Computed values

corundum (Al2O3), Co atom occupying an Al lattice site, atoms exchanged with reservoirs of the pure elements / DFT-HSE06 (remark: a hybrid suits this metal reservoir poorly; not checked against measurements) / formation energy with Fermi level in mid gap: 3.85 eV / most stable charge with Fermi level in mid gap: -1 e / formation energy with Fermi level at valence band top (charge +1): 3.57 eV / formation energy with Fermi level at valence band top (charge 0): 4.68 eV / formation energy with Fermi level at valence band top (charge -1): 7.91 eV / formation energy with Fermi level at valence band top (charge -2): 14.75 eV
MoOCl4 adsorbed on Ru(0001), with a quarter layer of O in hcp hollows (2×2), coverage 0.99 per nm², intact / r2SCAN+rVV10 (remark: at best metastable, as a reacted form is lower in r2SCAN+rVV10) / net Bader charge on the adsorbate: -0.66 e / work function change on adsorption: 0.74 eV
wurtzite AlN doped with 33.3% Sc on the cation sites, (0001) thin film, in-plane biaxial strain -3%, one Al32Sc16N48 quasirandom supercell, homogeneous ferroelectric switching along the path through the planar h-BN-like configuration / r2SCAN+rVV10 / spontaneous polarization (half the charge switched along c): 129.2 μC/cm² / mean travel of the anions relative to the cations: 1.241 Å / effective charge of an anion over its travel: -2.91 e
a-HfO2 slab with 6.7 surface OH per nm², dimethylbis(methylcyclopentadienyl)hafnium adsorbed on a full inhibitor layer of bis(dimethylamino)dimethylsilane (bound by SiMe2(NMe2)2 + H* → SiC4H12N* + C2H7N; 1.7 per nm²), less one molecule per cell,, 1.19 nm² of surface per supercell / transition-state theory on optB88-vdW//r2SCAN+rVV10 (remark: not checked against measurements; one patch of a glass that a learned potential made; with estimated vibrations) / Arrhenius activation energy of molecular desorption (250 °C): 1.45 eV / log10 of the rate constant of molecular desorption in s⁻¹ (150 °C): 1.1 / log10 of the rate constant of molecular desorption in s⁻¹ (250 °C): 4.4 / log10 of the rate constant of molecular desorption in s⁻¹ (350 °C): 6.6
SiH3CH3* → SiH2CH3* + H* on W(110) / harmonic transition-state theory on RPBE//rev-vdW-DF2 (remark: it probably has a faster way to split) / log10 of the forward rate constant in s⁻¹ (200 °C): 12.7 / log10 of the forward rate constant in s⁻¹ (300 °C): 12.8 / log10 of the forward rate constant in s⁻¹ (400 °C): 12.8 / log10 of the backward rate constant in s⁻¹ (300 °C, per site at unit coverages): 9.6 / log10 of the reaction probability per collision from the gas (300 °C): 0.0
the transition state for diffusion of H into the Al-terminated γ-TiAl(110) surface, indices of the four-atom cell, 1.5 H atoms/nm², between its most stable site on the surface and that up to 2.15 Å deep / rev-vdW-DF2 / largest displacement of a host atom: 0.13 Å / strain energy of the host lattice: 0.15 eV
AlMe3 adsorbed on GaN(10-10), with one OH on each top Ga and one H on each top N, molecular adsorption, coverage 1.01 nm⁻² / RPBE-D3//r2SCAN+rVV10 (remark: not checked against measurements; counts from the monomer, though the vapour can be largely dimers) / adsorption energy (negative if bound): -1.22 eV
fluorinated wurtzite ZnO(0001), with 5.6 bridging F per nm², band of the symmetric Zn-F stretch of F bonded to three Zn (mixed with the motion of the slab's own bonds; 6 modes per cell), computational cell 1.1 nm² in area / DFT-PBEsol (remark: not checked against measurements; the slab has an unscreened polarization field; less sure, as it couples to atoms that were held) / infrared intensity (per cell, field normal to the surface): 82 km/mol
oxidative reaction of the HO2⁻ ion with the Ge–Ge linkage of Ge(GeH3)2F–GeH3 (a molecular model of germanium) in aqueous medium, stepwise oxidation mechanism, 3 additional explicit waters, etchant concentration 1 mol/L / LC-ωPBE-D3(BJ)/SMD//B3LYP-D4 (remark: this method missed its lab check; ωB97M-V's barriers for Ge and SiGe are far above those from measured etch rates) / Gibbs energy barrier at 25 °C (largest rise from the reactants or any minimum reached first): 108.2 kJ/mol / log10 of the Eyring rate per bond in s⁻¹ (25 °C, 1 mol/L of etchant): -6.2
amorphous SiO2 surface with OH at an areal density of 4.1 nm⁻², Cl atom (bonded to Al; accepting an H bond from O; one of 3 alike) of intact adsorbed AlCl3, surface coverage 0.69 nm⁻² / r2SCAN ΔSCF on r2SCAN+rVV10 geometries (remark: not checked against measurements; one small patch, and a learned potential made the glass; the surface is metastable, as it has a lower form) / core-level Cl 2p3/2 binding-energy shift (relative to Cl bonded to Al in gaseous AlCl3): -1.32 eV / initial-state part of the Cl 2p3/2 shift (relative to Cl bonded to Al in gaseous AlCl3): -0.71 eV / final-state (screening) part of the Cl 2p3/2 shift (relative to Cl bonded to Al in gaseous AlCl3): -0.61 eV
SiH3Cl adsorbed on Si-terminated Mo5Si3(110) / optB88-vdW//rev-vdW-DF2 (remark: the same calculation in rev-vdW-DF2 missed its lab check) / adsorption energy (negative if bound): -1.19 eV / formation energy (against SiH4(g), HCl(g) and H2(g)): -1.98 eV
gaseous Ti(CH2SiMe3)Cl3, name: trichloro(trimethylsilylmethyl)titanium / r2SCAN-D4//ωB97X-D3(BJ) (remark: not checked against measurements) / vertical ionization energy: 9.42 eV / vertical electron affinity: 1.39 eV / adiabatic electron affinity: 1.97 eV / anion vertical detachment energy: 2.33 eV
the gas-phase dissociation ZnMe(CF3)⁻ → Zn(CF3) + CH3⁻ / ωB97M-V//ωB97X-D3(BJ) (remark: not checked against measurements) / dissociation energy at 0 K: 3.29 eV
unsupported (111) nanosheet comprising 5 cationic layers of orthorhombic Pca21-ZrO2, polar c axis, coverage of 3 H2O per 46 Å² on each face / r2SCAN+rVV10 (remark: not checked against measurements) / change from the bulk in the spacing between cation layers 1 and 2 (counted from the polarization's positive face): 1.2 % / change from the bulk in the spacing between cation layers 2 and 3 (counted from the polarization's positive face): 0.9 % / change from the bulk in the spacing between cation layers 3 and 4 (counted from the polarization's positive face): 0.6 % / change from the bulk in the spacing between cation layers 4 and 5 (counted from the polarization's positive face): 0.3 %
reaction Mo((CH3)3CN)2(N(CH3)2)* → Mo((CH3)3CN)(N(CH3)2)* + (CH3)3CN* on Si-terminated tetragonal MoSi2(112) / r2SCAN+rVV10//rev-vdW-DF2 (remark: this method puts whole depositions too far uphill) / reaction energy (each species adsorbed separately): -1.10 eV
HfSi(101) (Pnma, #62), outer planes as cut: Si/HfSi/Hf/Hf at depths of 0.0/0.4/1.5/1.9 Å, axes: 6.9 × 3.8 × 5.2 Å / RPBE//rev-vdW-DF2 (remark: not checked against measurements) / work function: 4.51 eV
neutral aqueous hydrolysis of Ge(OH)3–OGe(OH)3 (a cluster mimicking GeO2) at the Ge–O bond, associative reaction in pure water with 3 more waters included explicitly / r2SCAN-D4/SMD//B3LYP-D4 (remark: this method missed its lab check; the change with temperature is unreliable) / log10 of the Eyring rate per bond in s⁻¹ (80 °C, in pure water): 6.5 / log10 of the Eyring rate per bond in s⁻¹ (160 °C, in pure water): 5.7
amorphous indium gallium oxide with an atomic In:Ga ratio of 1:1, Ga atom (bonded to 5 O; to 4 O without the defect; 3.61 Å from the defect) at interstitial H (charge -1; as H on metal; nearest metals In at 1.7 Å, In at 2.0 Å, Ga at 3.2 Å, Ga at 3.5 Å and In at 3.5 Å) / DFT-r2SCAN (remark: such values missed their lab check; a learned potential made the glass; usually not the lowest form at this charge; includes a lasting rearrangement of the glass) / quadrupole coupling C_Q of ⁷¹Ga: -17.4 MHz / field-gradient asymmetry η: 0.70
reaction Al(CH3CH(CH2)CH3)2(Me-amd)* → Al(CH3CH(CH2)CH3)(Me-amd)* + CH3CH(CH2)CH3* on Al-terminated θ-CuAl2(001), Me-amd: N,N'-dimethylacetamidinate / RPBE//rev-vdW-DF2 (remark: this method puts whole depositions too far uphill) / reaction energy (each species adsorbed separately): -0.27 eV
bare TiN(100), reaction Mo(PhEt)2 → C16H19Mo* + H* (by C-H scission, on the surface's metal atoms; Mo(PhEt)2 = bis(ethylbenzene)molybdenum) at a full inhibitor layer of bis(dimethylamino)dimethylsilane (bound by SiMe2(NMe2)2 → SiC4H12N* + C2H6N*; 1.1 per nm²), 1.78 nm² cell, gas at 10 Pa / transition-state theory on optB88-vdW//r2SCAN+rVV10 (remark: not checked against measurements; a structure isn't fully relaxed; assumes that the H is carried off; with estimated vibrations) / log10 of the net rate per site in s⁻¹, ignoring competing reactions (150 °C): -12.0 / log10 of the net rate per site in s⁻¹, ignoring competing reactions (250 °C): -10.1 / log10 of the net rate per site in s⁻¹, ignoring competing reactions (350 °C): -8.7
Si (Fd-3m), in tension along [110], other stresses relaxed / HSE06 on r2SCAN geometries (remark: the same calculation in r2SCAN missed its lab check; a rough estimate, from a coarse k-mesh) / ideal tensile strength (estimated at r2SCAN's peak strain): 21.5 GPa
ClF3/β-Ga2O3(010) (clean surface), coverage 0.73 per nm², reacted: split into Cl (on O) and 3 × F (on Ga), 3 Cl-F bonds opened / r2SCAN+rVV10 (remark: not checked against measurements; the surface is metastable, as it has a lower form; other products may be lower) / reactive adsorption energy from the gas (negative if exothermic): -6.55 eV
clean Pt(111) surface, MoO2Cl2 adsorbed on a full inhibitor layer of acetylacetone (enol) (bound by Hacac → C5H7O2* + ½ H2; 2.4 per nm²), less one molecule per cell,, 1.67 nm² of surface per supercell / transition-state theory on optB88-vdW//r2SCAN+rVV10 (remark: not checked against measurements; with estimated vibrations) / Arrhenius activation energy of molecular desorption (400 °C): 1.52 eV / log10 of the rate constant of molecular desorption in s⁻¹ (250 °C): 2.7 / log10 of the rate constant of molecular desorption in s⁻¹ (400 °C): 6.0 / log10 of the rate constant of molecular desorption in s⁻¹ (550 °C): 8.0
Ir(acac)3 adsorbed on Al/Ir-terminated IrAl(110), acac: acetylacetonate / optB88-vdW//rev-vdW-DF2 (remark: the same calculation in rev-vdW-DF2 missed its lab check) / adsorption energy (negative if bound): -1.45 eV / formation energy (against Ir(s), CH4(g), H2O(g) and H2(g)): 15.22 eV
gas-phase reaction AsH2(NiPr2) → AsH2 + NiPr2 / a collision-limit estimate on ωB97M(2)//PBE0-D3(BJ) (remark: not checked against measurements) / log10 of an upper bound on the high-pressure rate constant in s⁻¹ (200 °C): -5.3 / log10 of an upper bound on the high-pressure rate constant in s⁻¹ (300 °C): -1.1 / log10 of an upper bound on the high-pressure rate constant in s⁻¹ (400 °C): 1.8
gaseous SnFCl2, name: dichlorofluorotin / r2SCAN-D4//ωB97X-D3(BJ) (remark: not checked against measurements) / vertical ionization energy: 9.99 eV / adiabatic ionization energy: 9.15 eV / vertical electron affinity: 3.21 eV / adiabatic electron affinity: 3.97 eV / anion vertical detachment energy: 4.36 eV
gaseous SnHCl2, name: dichlorohydridotin / binary-encounter-Bethe (BEB) theory on Hartree-Fock orbitals with an ωB97M-V threshold / peak total electron-impact ionization cross section: 10.4 Å²
β-phase Si3N4 (0001) surface functionalized with NH2 at 6.0 groups/nm² and NH at 6.0 groups/nm², etch step (*N)2(*NH)Zr(NH2) + HF(g) → (*N)2(*NH)ZrF + NH3(g) (HF replacing NH2; Zr in place of the reacting Si atom; the site also has a dative bond to *NH), simulation box with 1.50 nm² in-plane area / rev-vdW-DF2//r2SCAN+rVV10 (remark: not checked against measurements) / reaction energy (from the separated reactants to the separated products): -1.38 eV / reaction energy (from the separated reactants to the adsorbed products, before desorption): -1.79 eV / desorption energy of the gaseous product: 0.42 eV
clean Ir(111) surface, N atom (in C2H6NSi; bonded to 2 C and Si) of reacted SiH3(NMe2) (split into C2H6NSi (on Ir) and 3 × H (on Ir)), surface coverage 0.98 nm⁻² / RPBE ΔSCF on r2SCAN+rVV10 geometries (remark: its lab check passed, but had no case like this; other products may be lower) / core-level N 1s binding energy (from the Fermi level, calibrated to one measured line): 398.64 eV
amorphous InGaZnO4, 13 non-hydroxyl O atoms (those within 4 Å of the defect) at interstitial H (charge -1; as a hydroxyl; nearest metals In at 2.6 Å, Zn at 2.6 Å, Ga at 2.7 Å, Ga at 2.8 Å and In at 3.0 Å) / DFT-r2SCAN (remark: not checked against measurements; a learned potential made the glass; metals trap two of the electrons, and in HSE06 such forms are almost never as stable as charge +1; includes a lasting rearrangement of the glass; without the cell's charged background, about 0.2 eV higher per unit of positive charge) / mean initial-state O 1s binding-energy shift (relative to the same atoms without the defect): -0.06 eV
NH3* → NH2* + H* on Co(0001) / harmonic transition-state theory on r2SCAN+rVV10//rev-vdW-DF2 (remark: the same calculation in rev-vdW-DF2 missed its lab check on barriers) / log10 of the forward rate constant in s⁻¹ (200 °C): 2.2 / log10 of the forward rate constant in s⁻¹ (300 °C): 4.0 / log10 of the forward rate constant in s⁻¹ (400 °C): 5.3 / log10 of the backward rate constant in s⁻¹ (300 °C, per site at unit coverages): 1.9 / log10 of the reaction probability per collision from the gas (300 °C): -3.6
interstitial H in amorphous In-Ga-Zn oxide (In:Ga:Zn = 5:1:3), mean over samples / HSE06 (relaxed in HSE06) + transition-state theory with r2SCAN prefactors (remark: a learned potential made the glass; the activation energy is too high, to judge by measurements) / log10 of the defect's diffusivity in cm²/s (at 100 °C, Fermi level at the conduction band minimum, with trapping at charge -1): -19.7 / log10 of the defect's diffusivity in cm²/s (at 200 °C, Fermi level at the conduction band minimum, with trapping at charge -1): -15.8 / log10 of the defect's diffusivity in cm²/s (at 300 °C, Fermi level at the conduction band minimum, with trapping at charge -1): -13.2 / log10 of the defect's diffusivity in cm²/s (at 400 °C, Fermi level at the conduction band minimum, with trapping at charge -1): -11.4